Computed values

O vacancy with two H inside, in amorphous InGaZnO (cation ratio In:Ga:Zn = 3:1:2) / HISS (remark: a learned potential made the glass; not checked against measurements; a larger cell would probably lower r2SCAN's barrier at most sites) / H2 formation barrier standard deviation over sites (lowest single hop from two metal-bound H, defect charge 0): 0.31 eV
CuAl2 (space group I4/mcm), randomly placed Mo atoms on Al sites, 6.2 per 100 lattice sites, or 9% of the Al sites, atoms at rest, averaged over directions / r2SCAN + Kubo-Greenwood on PBEsol geometries / residual resistivity ρ_0: 95.7 uOhm cm / specific residual resistivity of the defects ρ_0/c: 15 μΩ cm per % of sites
beta-Ga2O3 (space group C2/m), Fe on Ga's site next to Mg on Ga's site, in its lowest form at each charge / r2SCAN (remark: not checked against measurements) / (1+/0) donor level above the valence band: 0.56 eV / pressure coefficient of the (+1/0) transition level relative to the valence band maximum: 19 meV/GPa / d[E_C − ε(+1/0)]/dP: 26 meV/GPa
otherwise H-passivated (110) surface of Si, band of the antisymmetric deformation of SiH3 bonded to Ge (mixed with the antisymmetric deformation of SiH3 bonded to Si; 2 modes per cell) at the reacting site after the step Si2H6(g) → SiH3* + SiH3* (at two bonded surface atoms (bare Si and bare Ge)), cell area 1.3 nm² / PBEsol (remark: not checked against measurements; the product may have lower forms) / infrared intensity I_⊥ (per cell, field perpendicular to the surface plane): 5.2 km/mol
ordered Hf0.5Zr0.5O2 (space group Pc), S_O, polar orthorhombic phase, Hf and Zr in alternate (001) planes, charge +3, spin 1/2, on the O site with 2 Hf and 1 Zr at a mean 2.11 Å, about C1 symmetry, nucleus: S with 1 O at 1.64 Å, 1 Zr at 2.46 Å and 3 Hf at 2.51 to 3.03 Å, part of the defect and with the most spin / PBEsol on HSE06 geometries (remark: this charge is never the stable one; the isotropic part lacks core polarization) / A_iso(³³S): 99.7 MHz / uniaxial hyperfine constant (A∥ − a)/2 of sulfur-33: 43.3 MHz
a free-standing (100) film of 6 cation layers cut from cubic (Fm-3m) ZrO2, with 2 H2O taken up on each face per 26 Å² cell / r2SCAN+rVV10 (remark: not checked against measurements; the film left that phase as it relaxed, and what it became depends on the search) / slab energy in excess of the bulk crystal and free H2O at 0 K, divided by the total area of both surfaces: -0.440 J m⁻² / E_form from bulk monoclinic P21/c and free molecular H2O at 0 K: 20.0 meV per cation
gallium(III) phosphide, As_Ga, spin magnetic moments of 1 and 0 μB in charge states +1 and 0, respectively / r2SCAN (remark: from an extrapolated curve; such barriers missed their lab check, and real ones can be far lower) / height of the crossing point above the initial-state minimum in the configuration coordinate diagram, electron capture at q = +1: 1.12 eV
AlBrI* → AlBr* + I* on D0₂₃-ZrAl3(110), Al-terminated / optB88-vdW//rev-vdW-DF2 (remark: the same calculation in rev-vdW-DF2 missed its lab check) / activation energy from the adsorbed reactant: 0.15 eV
H2 on unpassivated GaAs(110), 0.74 intact molecules per nm² / r2SCAN+rVV10 / closest-contact distance between adsorbate H and surface Ga atoms not bonded to each other: 2.75 Å / maximum change in H–H bond length upon adsorption: 0.006 Å
(Y,Ta)-codoped Hf0.5Zr0.5O2 in the non-polar Pbcn phase, with Y on 6.25% and Ta on 6.25% of cation sites, 0% biaxial strain relative to the polar phase's (001) plane, lowest-energy orientation for this phase, one Hf14Zr14Y2Ta2O64 SQS cell / r2SCAN+rVV10 (remark: not checked against measurements) / energy relative to the polar orthorhombic Pca2_1 film: 93.9 meV per formula unit
ordered inverse spinel zinc orthostannate (space group P4122), Na_Zn, site 4a, first shell 6 × O at 2.12 Å on average, μ_i = μ_i(elemental) / rev-vdW-DF2 with HSE06 band edges (remark: not checked against measurements) / defect formation energy with E_F halfway between the VBM and CBM: 1.14 eV / most stable charge state with the Fermi level at midgap: -1 e
hydroxylated α-Al2O3(0001), with 15.3 bridging OH per nm², reaction O-H* + (O)2SiH(NMe2)* → (O)3SiH* + HNMe2 (later ligand exchange; following O-H* + SiH(NMe2)3 → O-SiH(NMe2)2* + HNMe2 and then O-H* + O-SiH(NMe2)2* → (O)2SiH(NMe2)* + HNMe2; the grafted Si is bonded to two O of the surface), 1.37 nm² cell / HSE06-D3(BJ)//r2SCAN+rVV10 / calculated thin-slab band gap with surface states for the starting surface: 5.40 eV / vacuum-aligned highest occupied eigenvalue of the initial slab: -6.05 eV / E_LUMO of the slab vs. vacuum (before the step): -0.65 eV / calculated transition-state bandgap of the thin slab with surface states included: 5.01 eV / calculated thin-slab E_g including surface states after reaction and desorption of any gaseous byproduct: 6.10 eV / post-reaction HOMO level of the slab relative to E_vac (any gaseous by-product removed): -6.74 eV
adsorbed CO on a bare β-Si3N4 (10-10) surface, 0.76 intact molecules per nm² / r2SCAN+rVV10 (remark: a bond of the surface opens) / deformation energy of the surface: 1.86 eV / E_def(adsorbate): 0.21 eV / adsorbate-slab interaction energy, excluding deformation energies: -3.62 eV / ΔE_c,nl on adsorption (nonlocal dispersion term): -0.12 eV / ΔZPVE upon adsorption: 0.14 eV / highest-frequency harmonic mode of the adsorbate: 1814 1/cm
hydroxylated anatase TiO2 (001) facet with 4.7 singly coordinated OH groups per nm², Si atom (in ClH2Si; bonded to 2 H and Cl, and to O of the surface) of the adsorbed product of the step O-H* + SiH2Cl2 → O-SiH2Cl* + HCl, at a coverage of 0.78/nm² / HSE06 ΔSCF on r2SCAN+rVV10 geometries (remark: its lab check passed, but had no case like this; the real surface's full reconstruction is left out; the product may have lower forms) / Si 2p3/2 binding energy (referenced to the vacuum level of the adsorbate-free surface, calibrated to one measured line): 107.40 eV
ruthenocene (RuCp2) on the adsorbate-free Ir(111) surface, 0.98 intact molecules per nm² / r2SCAN+rVV10 (remark: this method missed its lab check; partly dissociated, with a bond stretched by over 18%; at best metastable, as a reacted form is lower in r2SCAN+rVV10) / electronic adsorption energy ΔE_ads, exothermic negative: -2.43 eV
Ta at the Ir(111)/TiN(111) coincidence interface with N-terminated TiN, 1 solute per 1.02 nm², 16:13 surface unit cell match, twist angle 13.9°, TiN strain 0.8% and 0.8% / r2SCAN (remark: not checked against measurements; an idealized interface, with no sites tried inside the TiN) / solute free-surface segregation energy, TiN fracture surface vs bulk Ir substitutional site (negative if favourable): 0.46 eV
B_C + H near the 4H-SiC/SiO2 interface (polar faces), distance from interface 1 3.8 Å, within 4H-SiC, (0001) Si-face in contact with SiO2 / HISS (remark: one site in one model; the passivant doesn't stay bonded at the defect; the same calculation in HSE06 missed its lab check) / position of the 0/-2 charge transition level relative to the valence-band maximum of 4H-SiC: 3.26 eV
an O vacancy near the interface of Al2O3 on Ga-terminated GaAs(001), 0.1 Å into the amorphous Al2O3 from interface 1, the upper cation-terminated (001) face of GaAs against Al2O3 / HISS (remark: one site in one model; includes a wider rearrangement of the stack; a lower structure may be missing; the same calculation in HSE06 missed its lab check) / trap energy E_T − E_V for the +2/0 transition, with respect to the GaAs valence band: 1.48 eV
non-crystalline In-Zn oxide of metal composition In:Zn = 1:3, Zn atom (bonded to 4 O; 3.19 Å from the defect) at an O vacancy (charge +2; the missing O was bonded to 2 In and 2 Zn; nearest metals Zn at 2.3 Å, Zn at 2.4 Å, In at 2.5 Å, In at 2.6 Å and Zn at 2.9 Å) / LAK on r2SCAN geometries (remark: such values missed their lab check; a learned potential made the glass; the sign means little, as η is near 1) / ⁶⁷Zn NMR quadrupolar coupling parameter C_Q: -16.1 MHz
a Ga vacancy near the interface of HfO2 on GaAs(110), 7.1 Å into the GaAs from interface 2, the lower (110) face of GaAs against HfO2, at a site bonded to 4 As / HSE06 (remark: one site in one model; the defect moves or rebonds away from this site) / total spin magnetization in charge state 0: 1 μB / minimum As–As distance across the vacancy (q = 0): 2.47 Å / highest Hirshfeld atomic spin density, on Ga, q = 0: 0.33 μB
non-crystalline In-Zn oxide of metal composition In:Zn = 1:5, Zn atom (bonded to 4 O and 1 H; to 4 O without the defect; 2.22 Å from the defect) at interstitial H (charge -1; as H on metal; nearest metals Zn at 1.7 Å, Zn at 1.8 Å, Zn at 2.2 Å, Zn at 2.7 Å and Zn at 2.7 Å) / r2SCAN (remark: such values missed their lab check; a learned potential made the glass; usually not the lowest form at this charge; the sign means little, as η is near 1) / ⁶⁷Zn NMR quadrupolar coupling parameter C_Q: 14.5 MHz / EFG asymmetry parameter η: 0.95
baddeleyite-type hafnium dioxide, V_O-S_O pair, O sites with 3 Hf ligands, mean bond length 2.08 Å, and 3 Hf ligands, mean bond length 2.08 Å, net spin moment 1 μB when the charge is -1 and 0 μB when it is -2 / r2SCAN (remark: it has rearranged away from the named sites; one charge is never the lowest (negative U); the host also self-traps holes; such energies were too low in their lab check) / E_em for hole capture at q = -2 (vertical, if radiative): 3.84 eV
bare WC(0001), ending in W, ordered monolayer of the carboxylic acid C19H38O2 (R-COOH → RCOO* + ½ H2, R = octadecyl), 5.47 molecules per nm², 2 per cell / optB88-vdW on rev-vdW-DF2 geometries (remark: not checked against measurements; noisy by about 0.05 eV) / Φ_bare: 5.08 eV
Si0.5Ge0.5(100) bearing OH at the Si end and H at the Ge end of each dimer, zigzagging along the dimer row, band of the bend of OH bonded to Si (mixed with the Si-O stretch of OH bonded to Si; motion of the slab's own bonds; 2 modes per cell) at the reacting site after the step O-H* + SiMe3(NMe2) → O-SiMe3* + HNMe2, cell area 1.2 nm² / r2SCAN+rVV10 (remark: one random arrangement of the alloy; the product may have lower forms) / intensity-weighted harmonic frequency ΣI_iω_i/ΣI_i: 902 1/cm / ν̃_harm with H replaced by ²H: 778 1/cm